| Formula | Symmetry | Case | Theory | Result |
|---|---|---|---|---|
| Co2Pd2Ni5 | C2/m | - | PBEsol+SOC | density of states within about 0.2 eV of the Fermi level 1.152 states/eV per atom; largest spin moment on one atom 1.814 μB; largest orbital moment on one atom, in size 0.080 μB |
| LaRuGe | P4/nmm | (100) surface, 4.3 Å film | HISS | density of states within about 0.2 eV of the Fermi level 0.928 states/eV per atom |
| Mg4La5Al(110) surface | P4/mmm | 10.9 Å film | BLYP | density of states within about 0.2 eV of the Fermi level 1.006 states/eV per atom |
| NbPd2(110) surface | I4/mmm | 7.1 Å film | HSE06 | density of states within about 0.2 eV of the Fermi level 0.571 states/eV per atom |
| Mg3PdGa2Al3(10-10) surface | P-62m | 5.9 Å film | r²SCAN | density of states within about 0.2 eV of the Fermi level 0.413 states/eV per atom |
| Ni2CuAl3(110) surface | P4/mmm | 6.1 Å film | HSE03 | density of states within about 0.2 eV of the Fermi level 0.312 states/eV per atom |
| Ni4ZnO5 | - | (001) film, about 7 Å thick ({110} on the underlying cubic axes), with Mn for the outermost Ni | PBEsol+SOC | density of states within about 0.2 eV of the Fermi level 0.386 states/eV per atom; largest spin moment on one atom 4.237 μB; largest orbital moment on one atom, in size 0.122 μB |
| SrAu2AgZn2 | P-3m1 | - | MS-B86bl | density of states within about 0.2 eV of the Fermi level 0.384 states/eV per atom |